Simulation summary

| Crystal | Symmetry | Case | Functional | Remark | Surface energy σ [J/m²] |
|---|---|---|---|---|---|
| orthorhombic YRe₂SiC | Cmcm, #63 | (112) slab | r2SCAN | - | 1.97 |
| Fe3Rh | I4/mmm | (102) surface | r2SCAN | - | 2.50 |
| MgB7 | Imma | (010) surface | r2SCAN | - | 2.03 |
| rhombohedral Bi₃S₄ | R3̄m, #166 | (0001) slab | r2SCAN+D4 | - | 0.12 |
| monoclinic GeSiB₂As₄O₁₃ | P2₁, #4 | (110) slab | r2SCAN | perhaps lowered by a distortion | 0.45 |
| monoclinic Cu₂ZnSiSe₃S | Cm, #8 | (001) slab | r2SCAN | - | 0.41 |
| tetragonal Ag₃Mg₂AuGe₂Te₈ | P4̄, #81 | (102) slab | r2SCAN+rVV10 | - | 0.42 |
| orthorhombic K₂InGaSn₄ | P2₁2₁2₁, #19 | (103) slab | r2SCAN+rVV10 | perhaps lowered by a distortion | 0.61 |